InAl4N5 (Imm2) by GGA-PBEsol (remark: without LO-TO splitting) => highest zone-center phonon frequency 768 cm-1
tetradymite (Bi₂STe₂) by BEEF-vdW => lowest optical phonon at the zone centre (negative if imaginary) 32.21 cm⁻¹